PET-OMat-S (machine-learned potential) gives Fe5CoPd4 (space group Pmmm) a compression modulus of 97 GPa. MACE-MPA-0 (machine-learned potential) predicts that monoclinic Ag2CuO (space group #12) has a compression modulus of 94 GPa.